First-principles data

1. OH-terminated α-cristobalite SiO$_{2}$(101) with 4.9 single Si-OH groups per nm², band of the antisymmetric deformation of CH3 bonded to C (2 modes per cell) at the reacting site after the step Hf-O-H* + ZnEt2 → Hf-O-ZnEt* + C2H6 (earlier: HfCl4 binds at O-H and loses Cl as HCl, then H2O replaces the grafted group's Cl with OH, releasing HCl (three times)), cell area 1.6 nm²: r2SCAN+rVV10 (remark: such values missed their lab check in r2SCAN+rVV10; the product may have lower forms) intensity-weighted mean harmonic frequency 1490 cm-1, harmonic freq. (deuterated, H → D) 1073 cm-1